Computed values

## magnesium iodide MgI₂, free-standing 2D crystal
r2SCAN meta-GGA results
ionization potential: 6.77 eV

## 4H-GeC in P6₃mc, hexagonal, P63mc symmetry prior to optimization
r2SCAN meta-GGA results
density: 5.892 g/cm³
mean distance to the nearest neighbour: 1.977 Å
lattice constant a: 3.227 Å
lattice constant c: 10.58 Å
shortest distance from Ge to another atom: 1.976 Å

## cobalt niobium oxide CoNb₂O₆ in P4₂/mnm, tetragonal
DFT (PBE) results
largest spin moment on one atom: 2.671 μB

## iridium sulfide IrS₂ in Pnnm, orthorhombic
DFT (PBEsol) results
theoretical band gap: 0.00 eV
experiment: IrS2 (Pnma): optical gap 0.9 eV (298 K)

## WMoSeTe2S in P3m1, +1.5% biaxial strain in the (0001) plane
DFT (PBEsol) results
remark: doubtful: the gap is so narrow that the bands may be inverted
hole mass (harmonic mean over directions): 0.850 m_e

## K₂SeBr₆ in Fm3̄m, cubic, uniaxial [110] strain of +2%
WC results
theoretical smallest direct gap: 1.749 eV

## Al₃N₂P in P3m1, trigonal
DFT (PBEsol) results
density: 2.924 g/cm³
mean distance to the nearest neighbour: 1.969 Å
lattice constant a: 3.328 Å
lattice constant c: 16.57 Å
mean distance from the Al site to its first shell of neighbours: 1.964 Å

## tantalum niobium carbide TaNbC₂ in Ama2, orthorhombic
DFT (PBEsol) results
volume: 11.3 Å³ per atom

## ZrTaCN in P3m1, trigonal, (0001) in-plane biaxial strain of -0.5%
DFT (PBE) results
lattice constant a: 3.126 Å
lattice constant c: 5.487 Å
density: 10.66 g/cm³
mean distance to the nearest neighbour: 2.238 Å
shortest distance from Zr to its first shell of neighbours: 2.283 Å
longest distance from Zr to its first shell of neighbours: 2.326 Å

## PdNiTe2Se2 in P2/m
r2SCAN meta-GGA results
remark: doubtful: it includes the strain energy of another functional's geometry
formation energy: -0.27 eV per atom

## HgNCl in P21/c, at 4 GPa
PW91 results
theoretical band gap: 0.88 eV

## magnesium cadmium zinc oxide MgCdZn₄O₆ in P2/m, monoclinic, (001) in-plane biaxial strain of +1.6%
mBJ results
remark: doubtful
hole mass (harmonic mean over directions): 0.903 m_e